Simulation summary

[r²SCAN] IrPt₅ (C2/m), at 12 GPa: longest Pt bond length in the first coordination shell = 2.785 Å, volume change = -3.716 %
[r²SCAN] Ir₇Pt (Fmm2): longest Pt bond length in the first coordination shell = 2.769 Å